DFT results

crystal	space group	system	functional	remark	result
MnFe7	Cmmm	-	r2SCAN	-	total magnetic moment per atom 2.80 μB/atom
intermetallic Pd8Sn	I4/mmm	(110) surface plane, thickness t = 17.6 Å	vdW-DF-C09	-	DOS within ~0.2 eV of E_F 1.091 states/eV per atom
rubidium nickel fluoride (Rb2NiF5)	P4/mmm	F_i^0 center, 32-site supercell	HISS	-	computed widest band gap in the vicinity of the Fermi level 3.470 eV; computed energy separation between the highest filled and lowest empty states 0.419 eV; total magnetization of the cell 3 μB; highest spin moment of any atom 0.961 μB
CdHg4Se3S2	P1	-	PET-OMAD-S (machine-learned potential)	-	polycrystalline transverse sound velocity 1.371 km s⁻¹; θ_D from the mean sound velocity 153.2 K
indium nickel oxide (InNiO3)	R3c	(11-20) surface plane, thickness t = 5.2 Å	PBEsol	-	conduction band minimum below the vacuum level 5.81 eV
intermetallic Ta6RhPt5	Immm	(001) surface plane, thickness t = 5.9 Å	HSE06	-	computed bandgap 0.00 eV
intermetallic FeCoPt	P-6m2	-	SevenNet-l3i5 (machine-learned potential)	-	bulk modulus B_0 322 GPa
intermetallic Sc2RuCo	P4/mmm	Mn_Co center, 1/8 substitution	PBEsol	-	substitutional energy 0.82 eV
rubidium lithium chloride (RbLiCl2)	Cmcm	Cl_Li^0 center, 48-site supercell	r2SCAN	-	average displacement of first-nearest-neighbor atoms away from the defect site 0.213 Å; greatest distance moved by any host atom 0.416 Å
Mg2ScPd	Cmcm	Ca substituting for Mg, 1 in 12	HSE06	-	DOS within ~0.4 eV of E_F 0.521 states/eV per atom
intermetallic Ag2Cu	P3m1	Zn_Ag center (site 3 of 6), 1/24 substitution	HSE06	-	substitutional energy -0.22 eV
SrCrMn2F8	Cmmm	(100) surface, 7.0 Å film	MACE-MPA-0 (machine-learned potential)	not the ground state	E_surf 0.34 J/m2
intermetallic Zr4IrGa	I422	-	PBEsol	-	atomic volume 19.4 Å³ per atom
GaAl6P3As4	P-1	Ga_As^0 center (next to 4 Al and 2 Ga), relative to the pure elements, supercell of 28 atoms	r2SCAN	-	ΔE_f 0.78 eV
intermetallic Mg2Zn2Al	-	(100)-oriented film, roughly 13 angstroms thick, using the ordered phase's crystallographic axes	PBEsol	-	a 4.132 Å; unit cell dimension b 6.594 Å; mean nearest-neighbour distance 2.610 Å; thickness between the outermost atoms 11.77 Å
intermetallic MgMnRhPt	F-43m	(110) surface plane, thickness t = 8.6 Å	HSE06	-	workfunction 4.24 eV